When a Bi<sub>Te</sub> center (site 1 of 3) in a sheet of Pt<sub>4</sub>S<sub>2</sub>Se<sub>3</sub>Te<sub>3</sub> (1 out of 6) is calculated with rev-vdW-DF2, the substitution energy is 0.14 eV.

When CdSnPAs in #24 is calculated with DFT-r2SCAN, the energy of formation is -0.19 eV/atom.